{"formula": "4H-SiC", "sg": "P63mc", "case": "B on C's site next to Be on Si's site, 4H polytype, charge 0, spin 1/2, on the hexagonal site of Si and the quasi-cubic site of C, about Cs symmetry, nucleus: Be with 3 C at 1.77 to 1.82 Å, part of the defect, 2.44 Å from the atom with the most spin", "xc": "PBEsol on HSE06 geometries", "remark": "this charge is never the stable one; probably depends on the cell's size", "isotropic hyperfine coupling constant for ⁹Be [MHz]": 0.81, "⁹Be dipolar HFC constant A_dip (A∥ = A_iso + 2A_dip) [MHz]": -0.46, "⁹Be nuclear quadrupolar coupling constant C_Q [MHz]": 1.94, "spin density integrated over the atom's Voronoi cell [electrons]": 0.014}
{"formula": "wurtzite GaN", "sg": "P63mc", "case": "Mn on Ga's site next to interstitial Be, charge +1, spin 5/2, about Cs symmetry, nucleus: Be with 3 N at 1.66 to 1.72 Å, 4 Ga at 2.27 to 2.61 Å and 1 Mn at 2.28 Å, part of the defect, 2.28 Å from the atom with the most spin", "xc": "DD-PBE0 on HSE06 geometries", "isotropic hyperfine coupling constant for ⁹Be [MHz]": 0.43, "⁹Be dipolar HFC constant A_dip (A∥ = A_iso + 2A_dip) [MHz]": -0.81, "⁹Be nuclear quadrupolar coupling constant C_Q [MHz]": 1.80, "spin density integrated over the atom's Voronoi cell [electrons]": 0.025}